Calculated properties

Within r2SCAN, PbAu10Ba (space group I41/amd) is found to have a formation energy per atom of -0.23 eV per atom.
Ti3ON (space group R3c) was studied in r²SCAN+rVV10, where its formation energy per atom equals -2.02 eV per atom.
Within r²SCAN+rVV10, SnKAs (space group P63mc) is found to have a formation energy per atom of -0.50 eV per atom.
Within r2SCAN, Sn2Ti3O10 (space group P1) is found to have a formation energy per atom of -2.72 eV per atom.
Within r2SCAN, Gd2H4S (space group R-3m) is found to have a formation energy per atom of -1.15 eV per atom.
Within r2SCAN, CuYbAs2 (space group P4/nmm) is found to have a formation energy per atom of -0.79 eV per atom.
FeCr(PO4)2 (space group P21/m) was studied in r²SCAN+U, where its formation energy per atom equals -2.32 eV per atom.
Within r²SCAN+rVV10, KCs3S4 (space group Pmm2) is found to have a formation energy per atom of -1.11 eV per atom.
ScCu4Si2 (space group P42/mnm) was studied in r2SCAN, where its formation energy per atom equals -0.37 eV per atom.
Within r²SCAN+rVV10, shandite-type Tl2Pd3S2 is found to have a formation energy per atom of -0.42 eV per atom.
Within r²SCAN+U, Mo16YO44 (space group P1) is found to have a formation energy per atom of -2.04 eV per atom.
Within HSE06, AlSr2SbO6 (space group I4/m) is found to have a formation energy per atom of -2.59 eV per atom.
CdAlBiTe (space group Pmn21) was studied in r2SCAN, where its formation energy per atom equals -0.29 eV per atom.
Within r2SCAN, MgCe4N5 (space group I4/m) is found to have a formation energy per atom of -1.48 eV per atom.
Within r2SCAN, MoTiAs2 (space group P21/m) is found to have a formation energy per atom of -0.65 eV per atom.
Within r2SCAN, Mg2SrP2 (space group P-3m1) is found to have a formation energy per atom of -1.16 eV per atom.
GaHg2CuS4 (space group I-42m) was studied in HSE06, where its formation energy per atom equals -0.47 eV per atom.
Within HSE06+D3, Ga2MgSe2S2 (space group R-3m) is found to have a formation energy per atom of -1.04 eV per atom.
Within r2SCAN, Ca4HfZrO8 (space group Pbam) is found to have a formation energy per atom of -3.51 eV per atom.
Mn2HgCuO6 (space group P-1) was studied in r²SCAN+U, where its formation energy per atom equals -1.33 eV per atom.
Within PBEsol, TiVSnC (space group P63mc) is found to have a formation energy per atom of -0.61 eV per atom.
W4Sr7O19 (space group C2/m) was studied in HSE06, where its formation energy per atom equals -2.73 eV per atom.
MnPt12In3 (space group P4/mmm) was studied in r2SCAN, where its formation energy per atom equals -0.45 eV per atom.
SmVO4 (space group I41/amd) was studied in r2SCAN, where its formation energy per atom equals -3.28 eV per atom.